Computed values

We ran r²SCAN on HSE06 geometries on K_Ga in wurtzite GaN (space group P6₃mc, #186) (charge +1, spin 3/2, about Cs symmetry, nucleus: Ga with 4 N at 1.92 to 1.94 Å, 1.94 Å from the atom with the most spin, mean of 4 alike) (remark: a state with opposed spins is lower; the ground state is unsure; the isotropic part lacks core polarization; in a test radical the isotropic part was over 25% off the all-electron value) and found that its ⁶⁹Ga isotropic hyperfine coupling is -31.2 MHz and its dipolar hyperfine coupling T(⁶⁹Ga) (A∥ = A_iso + 2T) is 0.54 MHz.
We ran DFT-HSE06 on Ca on Ga's site next to Li on Ga's site in β-Ga2O3 (space group C2/m) (charge 0, spin 1/2, on the Ga site with 4 O at a mean 1.84 Å and the Ga site with 6 O at a mean 2.00 Å, about C1 symmetry, nucleus: Ga with 4 O at 1.79 to 2.00 Å, 2.77 Å from the atom with the most spin) (remark: the isotropic part lacks core polarization) and found that its ⁶⁹Ga isotropic hyperfine coupling is -27.3 MHz and its dipolar hyperfine coupling T(⁶⁹Ga) (A∥ = A_iso + 2T) is 1.43 MHz.